compound  space group  case  theory  remark  result
Ni2Si  Pnma, orthorhombic  monocrystalline with (100) top facet, current flow along [010], zero surface specularity  r2SCAN + a Boltzmann size-effect model  not checked against measurements; its bulk resistivity comes from a calculation that missed its lab check  square-wire resistivity at 295 K (5 nm wide) 38.8 μΩ cm; square-wire resistivity at 295 K (10 nm wide) 27.5 μΩ cm; square-wire resistivity at 295 K (20 nm wide) 21.8 μΩ cm
RuSb  Pnma, orthorhombic  J ⟂ [100] within the (010) surface plane, single crystal, Fuchs-Sondheimer-type diffuse surfaces with p = 0  r2SCAN + a Boltzmann size-effect model  not checked against measurements; its bulk resistivity comes from a calculation that missed its lab check  square-wire resistivity at 295 K (5 nm wide) 102 μΩ cm; square-wire resistivity at 295 K (10 nm wide) 85.9 μΩ cm; square-wire resistivity at 295 K (20 nm wide) 78.5 μΩ cm
Mg2Ni3P  R-3m  (10-11) top surface, current along [01-1-1], single crystal with fully diffuse surfaces  r2SCAN + a Boltzmann size-effect model  not checked against measurements; its bulk resistivity comes from a calculation that missed its lab check  square-wire resistivity at 295 K (5 nm wide) 31.6 μΩ cm; square-wire resistivity at 295 K (10 nm wide) 23.7 μΩ cm; square-wire resistivity at 295 K (20 nm wide) 19.6 μΩ cm
C49 HfSi2  Cmcm, orthorhombic  monocrystalline with (001) top facet, current flow along [100], zero surface specularity  r2SCAN + a Boltzmann size-effect model  not checked against measurements; its bulk resistivity comes from a calculation that missed its lab check  square-wire resistivity at 295 K (5 nm wide) 53.4 μΩ cm; square-wire resistivity at 295 K (10 nm wide) 33.7 μΩ cm; square-wire resistivity at 295 K (20 nm wide) 23.5 μΩ cm
hexagonal close-packed Re  -  monocrystalline, zero surface specularity, mean over crystallographic orientations  RPBE + a Boltzmann size-effect model  not checked against measurements; the lattice has imaginary phonons at 295 K in one or more functionals  square-wire resistivity at 295 K (5 nm wide) 28.2 μΩ cm; square-wire resistivity at 295 K (10 nm wide) 21.5 μΩ cm; square-wire resistivity at 295 K (20 nm wide) 18.1 μΩ cm; square-wire resistivity at 295 K (50 nm wide) 16.2 μΩ cm
Ni3Sn  P63/mmc, hexagonal  monocrystalline with (10-10) top facet, current flow along [0001], zero surface specularity  r2SCAN + a Boltzmann size-effect model  not checked against measurements; its bulk resistivity comes from a calculation that missed its lab check  square-wire resistivity at 295 K (5 nm wide) 17.8 μΩ cm; square-wire resistivity at 295 K (10 nm wide) 12.4 μΩ cm; square-wire resistivity at 295 K (20 nm wide) 9.62 μΩ cm
h-HfRuP  -  monocrystalline with (10-10) top facet, current flow along [0001], zero surface specularity  PBEsol + a Boltzmann size-effect model  not checked against measurements; its bulk resistivity comes from a calculation that missed its lab check; the lattice has imaginary phonons at 295 K in one or more functionals; the mean free path is too short for Boltzmann transport to be reliable  square-wire resistivity at 295 K (5 nm wide) 83.9 μΩ cm; square-wire resistivity at 295 K (10 nm wide) 80.7 μΩ cm; square-wire resistivity at 295 K (20 nm wide) 79.1 μΩ cm
L10 MgIn  -  J ⟂ [1-10] within the (111) surface plane, single crystal, Fuchs-Sondheimer-type diffuse surfaces with p = 0  r2SCAN + a Boltzmann size-effect model  not checked against measurements; its bulk resistivity comes from a calculation that missed its lab check  square-wire resistivity at 295 K (5 nm wide) 20.9 μΩ cm; square-wire resistivity at 295 K (10 nm wide) 13.5 μΩ cm; square-wire resistivity at 295 K (20 nm wide) 9.69 μΩ cm
Al4Ca  I4/mmm  (001) top surface, current in that plane and perpendicular to [100], single crystal with fully diffuse surfaces  r2SCAN + a Boltzmann size-effect model  not checked against measurements; its bulk resistivity comes from a calculation that missed its lab check  square-wire resistivity at 295 K (5 nm wide) 43.7 μΩ cm; square-wire resistivity at 295 K (10 nm wide) 30.6 μΩ cm; square-wire resistivity at 295 K (20 nm wide) 24.0 μΩ cm
FeB-type TiSi  -  J ⟂ [01-1] within the (111) surface plane, single crystal, Fuchs-Sondheimer-type diffuse surfaces with p = 0  r2SCAN + a Boltzmann size-effect model  not checked against measurements; its bulk resistivity comes from a calculation that missed its lab check  square-wire resistivity at 295 K (5 nm wide) 83.1 μΩ cm; square-wire resistivity at 295 K (10 nm wide) 51.7 μΩ cm; square-wire resistivity at 295 K (20 nm wide) 35.8 μΩ cm
V2B3  Cmcm, orthorhombic  monocrystalline with (011) top facet, current flow along [100], zero surface specularity  r2SCAN + a Boltzmann size-effect model  not checked against measurements; its bulk resistivity comes from a calculation that missed its lab check  square-wire resistivity at 295 K (5 nm wide) 35.9 μΩ cm; square-wire resistivity at 295 K (10 nm wide) 24.1 μΩ cm; square-wire resistivity at 295 K (20 nm wide) 18.1 μΩ cm
L12 Al3Lu  -  monocrystalline, zero surface specularity, mean over crystallographic orientations  r2SCAN with spin–orbit coupling + a Boltzmann size-effect model  not checked against measurements; its bulk resistivity comes from a calculation that missed its lab check  square-wire resistivity at 295 K (5 nm wide) 32.7 μΩ cm; square-wire resistivity at 295 K (10 nm wide) 19.9 μΩ cm; square-wire resistivity at 295 K (20 nm wide) 13.3 μΩ cm; square-wire resistivity at 295 K (50 nm wide) 9.34 μΩ cm
AlB2-type MgB2  -  monocrystalline with (11-20) top facet, current flow along [0001], zero surface specularity  r2SCAN + a Boltzmann size-effect model  not checked against measurements; its bulk resistivity comes from a calculation that missed its lab check  square-wire resistivity at 295 K (5 nm wide) 29.1 μΩ cm; square-wire resistivity at 295 K (10 nm wide) 17.7 μΩ cm; square-wire resistivity at 295 K (20 nm wide) 11.7 μΩ cm
Mg2Rh  I4/mmm, tetragonal  monocrystalline, zero surface specularity, mean over crystallographic orientations  RPBE + a Boltzmann size-effect model  not checked against measurements; its bulk resistivity comes from a calculation that missed its lab check  square-wire resistivity at 295 K (5 nm wide) 33.1 μΩ cm; square-wire resistivity at 295 K (10 nm wide) 20.0 μΩ cm; square-wire resistivity at 295 K (20 nm wide) 13.3 μΩ cm; square-wire resistivity at 295 K (50 nm wide) 9.25 μΩ cm
LaPd  Cmcm  (100) top surface, current along [001], single crystal with fully diffuse surfaces  r2SCAN + a Boltzmann size-effect model  not checked against measurements; its bulk resistivity comes from a calculation that missed its lab check  square-wire resistivity at 295 K (5 nm wide) 32.2 μΩ cm; square-wire resistivity at 295 K (10 nm wide) 24.4 μΩ cm; square-wire resistivity at 295 K (20 nm wide) 20.7 μΩ cm
LiPd  P-6m2, hexagonal  monocrystalline, zero surface specularity, mean over crystallographic orientations  r2SCAN with spin–orbit coupling + a Boltzmann size-effect model  not checked against measurements; its bulk resistivity comes from a calculation that missed its lab check  square-wire resistivity at 295 K (5 nm wide) 42.0 μΩ cm; square-wire resistivity at 295 K (10 nm wide) 23.4 μΩ cm; square-wire resistivity at 295 K (20 nm wide) 13.9 μΩ cm; square-wire resistivity at 295 K (50 nm wide) 8.17 μΩ cm
Mn5Si3-type Ti5Si3  -  monocrystalline with (0001) top facet, current flow along [11-20], zero surface specularity  r2SCAN + a Boltzmann size-effect model  not checked against measurements; its bulk resistivity comes from a calculation that missed its lab check  square-wire resistivity at 295 K (5 nm wide) 111 μΩ cm; square-wire resistivity at 295 K (10 nm wide) 84.9 μΩ cm; square-wire resistivity at 295 K (20 nm wide) 72.2 μΩ cm
MgAl2  I41/amd, tetragonal  monocrystalline with (110) top facet, current flow along [1-10], zero surface specularity  r2SCAN + a Boltzmann size-effect model  not checked against measurements; its bulk resistivity comes from a calculation that missed its lab check  square-wire resistivity at 295 K (5 nm wide) 18.9 μΩ cm; square-wire resistivity at 295 K (10 nm wide) 12.3 μΩ cm; square-wire resistivity at 295 K (20 nm wide) 8.78 μΩ cm
Ni2In3  P-3m1, trigonal  J ⟂ [0001] within the (11-20) surface plane, single crystal, Fuchs-Sondheimer-type diffuse surfaces with p = 0  r2SCAN + a Boltzmann size-effect model  not checked against measurements; its bulk resistivity comes from a calculation that missed its lab check  square-wire resistivity at 295 K (5 nm wide) 28.4 μΩ cm; square-wire resistivity at 295 K (10 nm wide) 17.4 μΩ cm; square-wire resistivity at 295 K (20 nm wide) 11.8 μΩ cm
ScRu3C  Pm-3m, cubic  monocrystalline with (111) top facet, current flow along [10-1], zero surface specularity  r2SCAN + a Boltzmann size-effect model  not checked against measurements; its bulk resistivity comes from a calculation that missed its lab check  square-wire resistivity at 295 K (5 nm wide) 39.6 μΩ cm; square-wire resistivity at 295 K (10 nm wide) 26.3 μΩ cm; square-wire resistivity at 295 K (20 nm wide) 19.5 μΩ cm
Cu3Au-type ZrIr3  -  J ⟂ [100] within the (001) surface plane, single crystal, Fuchs-Sondheimer-type diffuse surfaces with p = 0  r2SCAN + a Boltzmann size-effect model  not checked against measurements; its bulk resistivity comes from a calculation that missed its lab check  square-wire resistivity at 295 K (5 nm wide) 26.6 μΩ cm; square-wire resistivity at 295 K (10 nm wide) 17.9 μΩ cm; square-wire resistivity at 295 K (20 nm wide) 13.4 μΩ cm
Heusler Cu2HfAl  -  monocrystalline with (110) top facet, current flow along [1-10], zero surface specularity  r2SCAN + a Boltzmann size-effect model  not checked against measurements; its bulk resistivity comes from a calculation that missed its lab check  square-wire resistivity at 295 K (5 nm wide) 39.0 μΩ cm; square-wire resistivity at 295 K (10 nm wide) 25.1 μΩ cm; square-wire resistivity at 295 K (20 nm wide) 18.5 μΩ cm
CrB-type ScSi  Cmcm, orthorhombic  monocrystalline with (111) top facet, current flow along [1-10], zero surface specularity  r2SCAN + a Boltzmann size-effect model  not checked against measurements; its bulk resistivity comes from a calculation that missed its lab check  square-wire resistivity at 295 K (5 nm wide) 119 μΩ cm; square-wire resistivity at 295 K (10 nm wide) 74.1 μΩ cm; square-wire resistivity at 295 K (20 nm wide) 52.0 μΩ cm
Rh2As  Fm-3m  averaged over orientations, single crystal with fully diffuse surfaces  r2SCAN with spin–orbit coupling + a Boltzmann size-effect model  not checked against measurements; its bulk resistivity comes from a calculation that missed its lab check  square-wire resistivity at 295 K (5 nm wide) 24.3 μΩ cm; square-wire resistivity at 295 K (10 nm wide) 14.5 μΩ cm; square-wire resistivity at 295 K (20 nm wide) 9.43 μΩ cm; square-wire resistivity at 295 K (50 nm wide) 6.39 μΩ cm
L12 Al3Sc  -  monocrystalline, zero surface specularity, mean over crystallographic orientations  RPBE + a Boltzmann size-effect model  not checked against measurements; its bulk resistivity comes from a calculation that missed its lab check  square-wire resistivity at 295 K (5 nm wide) 33.1 μΩ cm; square-wire resistivity at 295 K (10 nm wide) 20.2 μΩ cm; square-wire resistivity at 295 K (20 nm wide) 13.6 μΩ cm; square-wire resistivity at 295 K (50 nm wide) 9.64 μΩ cm
ZrSi2  Cmcm  (001) top surface, current along [100], single crystal with fully diffuse surfaces  r2SCAN + a Boltzmann size-effect model  not checked against measurements; its bulk resistivity comes from a calculation that missed its lab check  square-wire resistivity at 295 K (5 nm wide) 57.2 μΩ cm; square-wire resistivity at 295 K (10 nm wide) 35.9 μΩ cm; square-wire resistivity at 295 K (20 nm wide) 24.8 μΩ cm
face-centered tetragonal In  -  monocrystalline with (110) top facet, current flow along [1-11], zero surface specularity  r2SCAN + a Boltzmann size-effect model  not checked against measurements  square-wire resistivity at 295 K (5 nm wide) 25.5 μΩ cm; square-wire resistivity at 295 K (10 nm wide) 17.3 μΩ cm; square-wire resistivity at 295 K (20 nm wide) 13.4 μΩ cm
LuSi  Cmcm, orthorhombic  monocrystalline with (011) top facet, current flow along [100], zero surface specularity  r2SCAN + a Boltzmann size-effect model  not checked against measurements; its bulk resistivity comes from a calculation that missed its lab check  square-wire resistivity at 295 K (5 nm wide) 169 μΩ cm; square-wire resistivity at 295 K (10 nm wide) 109 μΩ cm; square-wire resistivity at 295 K (20 nm wide) 79.5 μΩ cm
half-Heusler MgPtSb  -  monocrystalline, zero surface specularity, mean over crystallographic orientations  RPBE + a Boltzmann size-effect model  not checked against measurements; its bulk resistivity comes from a calculation that missed its lab check  square-wire resistivity at 295 K (5 nm wide) 39.5 μΩ cm; square-wire resistivity at 295 K (10 nm wide) 27.1 μΩ cm; square-wire resistivity at 295 K (20 nm wide) 20.8 μΩ cm; square-wire resistivity at 295 K (50 nm wide) 17.3 μΩ cm
Ru2Si  Pnma, orthorhombic  J ⟂ [1-10] within the (110) surface plane, single crystal, Fuchs-Sondheimer-type diffuse surfaces with p = 0  r2SCAN + a Boltzmann size-effect model  not checked against measurements; its bulk resistivity comes from a calculation that missed its lab check  square-wire resistivity at 295 K (5 nm wide) 76.6 μΩ cm; square-wire resistivity at 295 K (10 nm wide) 61.1 μΩ cm; square-wire resistivity at 295 K (20 nm wide) 53.5 μΩ cm
L10 PdZn  -  monocrystalline with (111) top facet, current flow along [1-10], zero surface specularity  r2SCAN + a Boltzmann size-effect model  not checked against measurements; its bulk resistivity comes from a calculation that missed its lab check  square-wire resistivity at 295 K (5 nm wide) 39.0 μΩ cm; square-wire resistivity at 295 K (10 nm wide) 21.8 μΩ cm; square-wire resistivity at 295 K (20 nm wide) 13.1 μΩ cm
C15 Al2Sc  -  monocrystalline with (111) top facet, current flow along [10-1], zero surface specularity  r2SCAN + a Boltzmann size-effect model  not checked against measurements; its bulk resistivity comes from a calculation that missed its lab check  square-wire resistivity at 295 K (5 nm wide) 42.1 μΩ cm; square-wire resistivity at 295 K (10 nm wide) 29.0 μΩ cm; square-wire resistivity at 295 K (20 nm wide) 22.2 μΩ cm